Computed values

Formula, Symmetry, Functional, Result
W3Cr5, "P4/mmm, no. 123", MACE-MPA-0 (machine-learned potential), lowest ω_opt(Γ) (< 0 if imaginary) 63.68 1/cm
SrTiPt, "P4/nmm, no. 129", LDA, enthalpy of formation -0.66 eV atom⁻¹